Simulation summary

compound  symmetry  case  method  remark  result
wurtzite BeO  P63mc  interstitial Cl, with the pure elements as reservoirs  r2SCAN with HSE06 band edges  a lower state may be missing; the guest may have taken a host atom's site; not checked against measurements  formation energy with Fermi level in mid gap 9.84 eV; most stable charge with Fermi level in mid gap 1 e
α-GeSe  Pnma  interstitial Ni, with the pure elements as reservoirs  HSE06  a lower state may be missing; a hybrid suits this metal reservoir poorly; not checked against measurements  formation energy with Fermi level in mid gap 0.58 eV; most stable charge with Fermi level in mid gap 1 e; formation energy with Fermi level at valence band top (charge +2) -0.39 eV; formation energy with Fermi level at valence band top (charge +1) -0.10 eV; formation energy with Fermi level at valence band top (charge 0) 0.67 eV
macedonite (TiPbO3)  -  Al at the Pb position (Al_Pb), with the pure elements as reservoirs  HSE06  not checked against measurements  formation energy with Fermi level in mid gap -2.98 eV; most stable charge with Fermi level in mid gap 1 e; formation energy with Fermi level at valence band top (charge +1) -4.55 eV; formation energy with Fermi level at valence band top (charge 0) -1.76 eV
B-Ta2O5  C2/c, monoclinic  interstitial Cu (Cu_i), with the pure elements as reservoirs  HSE06  a lower state may be missing; not checked against measurements  formation energy with Fermi level in mid gap 0.04 eV; most stable charge with Fermi level in mid gap 2 e; formation energy with Fermi level at valence band top (charge +3) -5.65 eV; formation energy with Fermi level at valence band top (charge +2) -4.72 eV; formation energy with Fermi level at valence band top (charge +1) -2.11 eV
alpha-Al2O3  -  Cr at the Al position (Cr_Al), with the pure elements as reservoirs  r2SCAN with HSE06 band edges  not checked against measurements  formation energy with Fermi level in mid gap 2.40 eV; most stable charge with Fermi level in mid gap 0.00 e
3C-SiC  F-43m, cubic  Zr at the Si position (Zr_Si), with the pure elements as reservoirs  HSE06  a hybrid suits this metal reservoir poorly; not checked against measurements  formation energy with Fermi level in mid gap 2.19 eV; most stable charge with Fermi level in mid gap 0.00 e; formation energy with Fermi level at valence band top (charge 0) 2.19 eV
ordered PbZr0.5Ti0.5O3  R3m, rhombohedral  Cu at the Ti position (Cu_Ti), with the pure elements as reservoirs  rev-vdW-DF2 with HSE06 band edges  not checked against measurements  formation energy with Fermi level in mid gap 7.91 eV; most stable charge with Fermi level in mid gap -2 e
rhombohedral AlF3  -  interstitial Na (Na_i), with the pure elements as reservoirs  r2SCAN with HSE06 band edges  a lower state may be missing; not checked against measurements  formation energy with Fermi level in mid gap -2.14 eV; most stable charge with Fermi level in mid gap 1 e
zinc-blende GeSi  F-43m  interstitial F, with the pure elements as reservoirs  rev-vdW-DF2 with HSE06 band edges  a lower state may be missing; not checked against measurements  formation energy with Fermi level in mid gap -2.14 eV; most stable charge with Fermi level in mid gap -1 e
ordered Hf0.5Zr0.5O2  Cmmm, orthorhombic  Au at the Hf position (Au_Hf), with the pure elements as reservoirs  r2SCAN with HSE06 band edges  not checked against measurements  formation energy with Fermi level in mid gap 11.69 eV; most stable charge with Fermi level in mid gap -1 e
cubic SrTiO3  Pm-3m  interstitial Mo, with the pure elements as reservoirs  r2SCAN with HSE06 band edges  a lower state may be missing; an unsure finite-size correction; not checked against measurements  formation energy with Fermi level in mid gap 1.55 eV; most stable charge with Fermi level in mid gap 6 e
gamma-InSe  R3m, rhombohedral  Cl at the Se position (Cl_Se), on the 3a site with 3 In neighbours at a mean 2.65 Å, with the pure elements as reservoirs  HSE06  not checked against measurements  formation energy with Fermi level in mid gap 0.09 eV; most stable charge with Fermi level in mid gap 1 e; formation energy with Fermi level at valence band top (charge +1) -0.49 eV
zinc indium gallium oxide ZnInGaO4  R3m, rhombohedral  Er at the Zn position (Er_Zn), with the pure elements as reservoirs  r2SCAN with HSE06 band edges  the guest's 4f shell is frozen; not checked against measurements  formation energy with Fermi level in mid gap -5.43 eV; most stable charge with Fermi level in mid gap 1 e
beta-Si3N4  P63/m, hexagonal  O at the N position (O_N), on the 2c site with 3 Si neighbours at a mean 1.73 Å, with the pure elements as reservoirs  HSE06  not checked against measurements  formation energy with Fermi level in mid gap -0.91 eV; most stable charge with Fermi level in mid gap 1 e; formation energy with Fermi level at valence band top (charge +1) -3.79 eV; formation energy with Fermi level at valence band top (charge -1) 4.09 eV
Si2CN4  Aea2, orthorhombic  interstitial Li (Li_i), with the pure elements as reservoirs  r2SCAN with HSE06 band edges  a lower state may be missing; not checked against measurements  formation energy with Fermi level in mid gap -0.93 eV; most stable charge with Fermi level in mid gap 1 e
ordered Ge0.25Si0.75  P-4m2, tetragonal  La at the Si position (La_Si), an ordered alloy, on the 2g site with 2 Si + 2 Ge neighbours at a mean 2.38 Å, with the pure elements as reservoirs  r2SCAN with HSE06 band edges  not converged with the cell's size; not checked against measurements  formation energy with Fermi level in mid gap 2.19 eV; most stable charge with Fermi level in mid gap 0.00 e
corundum-type Ga2O3  -  interstitial W (W_i), with the pure elements as reservoirs  r2SCAN with HSE06 band edges  a lower state may be missing; an unsure finite-size correction; not checked against measurements  formation energy with Fermi level in mid gap 1.87 eV; most stable charge with Fermi level in mid gap 5 e
zincblende GaSb  F-43m, cubic  interstitial W (W_i), with the pure elements as reservoirs  r2SCAN+rVV10 with HSE06 band edges  an unsure finite-size correction; a lower state may be missing; not checked against measurements  formation energy with Fermi level in mid gap 4.77 eV; most stable charge with Fermi level in mid gap 1 e
polar orthorhombic HfO2  Pca21, orthorhombic  interstitial Ru (Ru_i), with the pure elements as reservoirs  r2SCAN with HSE06 band edges  a lower state may be missing; not checked against measurements  formation energy with Fermi level in mid gap 5.29 eV; most stable charge with Fermi level in mid gap 2 e
rutile GeO2  P42/mnm  interstitial C, with the pure elements as reservoirs  HSE06  a lower state may be missing; not checked against measurements  formation energy with Fermi level in mid gap 3.64 eV; most stable charge with Fermi level in mid gap 4 e; formation energy with Fermi level at valence band top (charge +4) -3.97 eV; formation energy with Fermi level at valence band top (charge +2) -0.16 eV; formation energy with Fermi level at valence band top (charge 0) 6.68 eV
B4 ZnO  -  interstitial As (As_i), with the pure elements as reservoirs  rev-vdW-DF2 with HSE06 band edges  a lower state may be missing; an unsure finite-size correction; not checked against measurements  formation energy with Fermi level in mid gap 2.85 eV; most stable charge with Fermi level in mid gap 3 e
zircon-type HfSiO4  -  Nb at the Hf position (Nb_Hf), with the pure elements as reservoirs  r2SCAN with HSE06 band edges  not checked against measurements  formation energy with Fermi level in mid gap 3.54 eV; most stable charge with Fermi level in mid gap 1 e
2H-MoS2  P63/mmc  interstitial As, with the pure elements as reservoirs  rev-vdW-DF2 with HSE06 band edges  a lower state may be missing; not checked against measurements  formation energy with Fermi level in mid gap 4.20 eV; most stable charge with Fermi level in mid gap -1 e
ordered Ga0.125Al0.875N  Cm, monoclinic  Si at the Ga position (Si_Ga), an ordered alloy, with the pure elements as reservoirs  HSE06  not checked against measurements  formation energy with Fermi level in mid gap -1.38 eV; most stable charge with Fermi level in mid gap 1 e; formation energy with Fermi level at valence band top (charge +1) -3.99 eV
Ta3N5  Cmcm  interstitial Mg, with the pure elements as reservoirs  rev-vdW-DF2 with HSE06 band edges  a lower state may be missing; not checked against measurements  formation energy with Fermi level in mid gap -2.36 eV; most stable charge with Fermi level in mid gap 2 e
rutile (TiO2)  -  interstitial K (K_i), with the pure elements as reservoirs  rev-vdW-DF2 with HSE06 band edges  a lower state may be missing; not checked against measurements  formation energy with Fermi level in mid gap 1.73 eV; most stable charge with Fermi level in mid gap 1 e
zincblende CdS  -  interstitial O (O_i), with the pure elements as reservoirs  rev-vdW-DF2 with HSE06 band edges  a lower state may be missing; not checked against measurements  formation energy with Fermi level in mid gap 0.07 eV; most stable charge with Fermi level in mid gap 0.00 e
ZrSiO4  I41/amd  In on Zr's site, with the pure elements as reservoirs  rev-vdW-DF2 with HSE06 band edges  not checked against measurements  formation energy with Fermi level in mid gap 6.39 eV; most stable charge with Fermi level in mid gap -1 e
hexagonal La2O3  P-3m1, trigonal  Gd at the La position (Gd_La), with the pure elements as reservoirs  HSE06  a hybrid suits this metal reservoir poorly; the guest's 4f shell is frozen; not checked against measurements  formation energy with Fermi level in mid gap 0.07 eV; most stable charge with Fermi level in mid gap 0.00 e; formation energy with Fermi level at valence band top (charge +2) -1.78 eV; formation energy with Fermi level at valence band top (charge 0) 0.07 eV; formation energy with Fermi level at valence band top (charge -1) 5.04 eV
ceria (CeO2)  Fm-3m, cubic  Y at the Ce position (Y_Ce), with the pure elements as reservoirs  r2SCAN with HSE06 band edges  not checked against measurements  formation energy with Fermi level in mid gap 1.29 eV; most stable charge with Fermi level in mid gap -1 e
CaF2  Fm-3m  Cl on F's site, with the pure elements as reservoirs  r2SCAN with HSE06 band edges  not checked against measurements  formation energy with Fermi level in mid gap 3.63 eV; most stable charge with Fermi level in mid gap 0.00 e
CuAu-ordered Ga0.5Al0.5As  P-4m2, tetragonal  Er at the Al position (Er_Al), an ordered alloy, with the pure elements as reservoirs  HSE06  the guest's 4f shell is frozen; not checked against measurements  formation energy with Fermi level in mid gap -0.05 eV; most stable charge with Fermi level in mid gap 0.00 e; formation energy with Fermi level at valence band top (charge 0) -0.05 eV